Relaxed structures from a DFT study of the gas-phase reaction Hf(CH3CH(CH3)O)4 + SiH3NHSiH3 → Hf(CH3CH(CH3)O)3(N(SiH3)2) + CH3CH(CH3)OH; second reactant: a molecular model of an imide bridge, surface modeled: silicon nitride

They can include metastable forms and fragments. Learned potentials proposed many of the starting structures.

A free molecule (9 C, 27 H, 1 Hf, 1 N, 3 O and 2 Si atoms, singlet), relaxed in ωB97X-D3(BJ):
43
pbc="F F F"
Hf 0.022 0.031 0.409
C -0.299 1.76 -3.183
H -0.02 0.723 -3.433
H 0.611 2.3 -2.883
H -0.706 2.237 -4.09
C -1.324 1.772 -2.053
H -1.595 2.822 -1.831
C -2.592 1.002 -2.407
H -3.299 1.016 -1.563
H -3.088 1.441 -3.286
H -2.346 -0.048 -2.634
O -0.747 1.228 -0.889
C -3.226 -2.246 0.051
H -2.793 -2.28 -0.962
H -3.967 -3.056 0.14
H -3.747 -1.283 0.172
C -2.126 -2.392 1.097
H -2.585 -2.361 2.104
C -1.357 -3.702 0.952
H -0.557 -3.764 1.705
H -0.896 -3.764 -0.048
H -2.025 -4.568 1.08
O -1.233 -1.309 1.002
C 1.45 3.301 1.719
H 2.247 3.058 0.996
H 1.757 4.194 2.286
H 0.535 3.542 1.157
C 1.211 2.115 2.648
H 0.411 2.377 3.365
C 2.46 1.724 3.43
H 3.278 1.469 2.738
H 2.257 0.847 4.063
H 2.793 2.553 4.075
O 0.763 1.007 1.897
Si 1.239 -1.849 -1.781
H 1.865 -1.408 -3.058
H 1.526 -3.3 -1.611
H -0.244 -1.692 -1.922
N 1.679 -0.896 -0.436
Si 3.287 -0.695 0.123
H 4.226 -1.456 -0.752
H 3.455 -1.185 1.518
H 3.699 0.736 0.1

The reactants' complex (12 C, 35 H, 1 Hf, 1 N, 4 O and 2 Si atoms, singlet), relaxed in ωB97X-D3(BJ):
55
pbc="F F F"
Hf -0.049 -0.17 -0.66
C -1.149 -3.764 0.104
H -1.049 -4.791 0.491
H -2.04 -3.719 -0.541
H -1.304 -3.084 0.956
C 0.093 -3.345 -0.679
H 0.236 -4.057 -1.515
C 1.35 -3.363 0.189
H 1.548 -4.369 0.591
H 1.233 -2.668 1.037
H 2.226 -3.045 -0.399
O -0.094 -2.063 -1.238
C 2.302 2.436 0.889
H 1.872 3.211 0.236
H 3.133 2.883 1.458
H 1.526 2.111 1.599
C 2.776 1.249 0.055
H 3.545 1.605 -0.659
C 3.385 0.14 0.909
H 4.252 0.507 1.483
H 2.634 -0.245 1.617
H 3.717 -0.695 0.273
O 1.702 0.74 -0.699
C -2.155 -0.675 2.786
H -2.413 -0.994 3.808
H -2.569 0.333 2.623
H -2.635 -1.363 2.073
C -0.642 -0.663 2.583
H -0.254 -1.679 2.797
C 0.05 0.322 3.522
H 1.14 0.303 3.373
H -0.16 0.075 4.575
H -0.308 1.346 3.327
O -0.336 -0.356 1.248
C -3.822 1.29 -0.408
H -4.233 0.669 -1.218
H -3.66 0.646 0.472
H -4.565 2.061 -0.146
C -2.504 1.921 -0.845
H -2.7 2.557 -1.732
C -1.883 2.794 0.244
H -2.555 3.619 0.529
H -0.934 3.228 -0.109
H -1.672 2.189 1.14
O -1.6 0.913 -1.237
Si 2.13 -0.167 -3.277
H 2.33 -0.654 -4.673
H 2.784 1.154 -3.163
H 2.704 -1.183 -2.371
N 0.392 0.038 -3.04
H -0.124 -0.769 -3.384
Si -0.298 1.564 -3.597
H 0.391 1.925 -4.871
H -1.737 1.41 -3.897
H -0.006 2.643 -2.63
